BiBa₂RbO (P4/mmm) | r2SCAN+rVV10 (remark: with spin-orbit coupling) | E_hull (compound itself excluded from the hull) 42 meV per atom